compound  symmetry  method  result
ZrAgSn  P6_3mc, no. 186  r2SCAN meta-GGA  field gradient Vzz (Zr) -11.1 ×10²¹ V/m²; field gradient's asymmetry (Zr) 0.00; quadrupole coupling size (Zr) 47.1 MHz; highest NQR line (Zr) 14.1 MHz; field gradient Vzz (Ag) 0.82 ×10²¹ V/m²; field gradient's asymmetry (Ag) 0.00
ZrTa3Nb4  P4/mmm, no. 123  r2SCAN meta-GGA  field gradient Vzz (Nb) -3.08 ×10²¹ V/m²; field gradient's asymmetry (Nb) 0.77; quadrupole coupling size (Nb) 23.8 MHz; highest NQR line (Nb) 3.78 MHz
Ba3ScSb3  P2_1/c, no. 14  r2SCAN+rVV10  field gradient Vzz (Sc) 2.32 ×10²¹ V/m²; field gradient's asymmetry (Sc) 0.19; quadrupole coupling size (Sc) 12.3 MHz; highest NQR line (Sc) 2.63 MHz
Ba2Cu(BO3)2  C2/m, no. 12  r2SCAN+U  field gradient Vzz (Ba) 11.1 ×10²¹ V/m²; field gradient's asymmetry (Ba) 0.12; quadrupole coupling size (Ba) 63.3 MHz; highest NQR line (Ba) 31.7 MHz; field gradient Vzz (Cu) -6.05 ×10²¹ V/m²; field gradient's asymmetry (Cu) 0.16
ScAu2Si  Cmcm  r2SCAN meta-GGA  field gradient Vzz (Sc) 0.72 ×10²¹ V/m²; field gradient's asymmetry (Sc) 0.61; quadrupole coupling size (Sc) 3.83 MHz; highest NQR line (Sc) 0.789 MHz; field gradient Vzz (Si) 2.22 ×10²¹ V/m²; field gradient's asymmetry (Si) 0.82
YFe2In  Pmma, no. 51  r2SCAN meta-GGA  field gradient Vzz (Y) 3.56 ×10²¹ V/m²; field gradient's asymmetry (Y) 0.92; field gradient Vzz (In) 5.00 ×10²¹ V/m²; field gradient's asymmetry (In) 0.04; quadrupole coupling size (In) 93.4 MHz; highest NQR line (In) 15.6 MHz
C11H11NO4  P-1, no. 2  r2SCAN+rVV10  field gradient Vzz (N) 2.77 ×10²¹ V/m²; field gradient's asymmetry (N) 0.19; quadrupole coupling size (N) 1.37 MHz; highest NQR line (N) 1.09 MHz
La2Al2Se  R-3m  r2SCAN+rVV10  field gradient Vzz (La) 1.87 ×10²¹ V/m²; field gradient's asymmetry (La) 0.00; quadrupole coupling size (La) 9.29 MHz; highest NQR line (La) 1.99 MHz; field gradient Vzz (Al) 0.23 ×10²¹ V/m²; field gradient's asymmetry (Al) 0.00
Sc3SbTe2  Immm, no. 71  r2SCAN+rVV10  field gradient Vzz (Sb) 3.19 ×10²¹ V/m²; field gradient's asymmetry (Sb) 0.27; quadrupole coupling size (Sb) 41.9 MHz; highest NQR line (Sb) 12.4 MHz; field gradient Vzz (Te) -2.11 ×10²¹ V/m²; field gradient's asymmetry (Te) 0.20
ZrNi5  P6/mmm, no. 191  r2SCAN meta-GGA  field gradient Vzz (Zr) 9.61 ×10²¹ V/m²; field gradient's asymmetry (Zr) 0.00; quadrupole coupling size (Zr) 40.9 MHz; highest NQR line (Zr) 12.3 MHz
BaZnMo2O8  P-3m1, no. 164  r2SCAN meta-GGA  field gradient Vzz (Ba) -20.1 ×10²¹ V/m²; field gradient's asymmetry (Ba) 0.00; quadrupole coupling size (Ba) 115 MHz; highest NQR line (Ba) 57.4 MHz; field gradient Vzz (Zn) -1.06 ×10²¹ V/m²; field gradient's asymmetry (Zn) 0.00
Ca2AgCoF8  Cmmm  r2SCAN+U  field gradient Vzz (Ag) 4.60 ×10²¹ V/m²; field gradient's asymmetry (Ag) 0.41; field gradient Vzz (Ca) 2.12 ×10²¹ V/m²; field gradient's asymmetry (Ca) 0.53; quadrupole coupling size (Ca) 2.09 MHz; highest NQR line (Ca) 0.435 MHz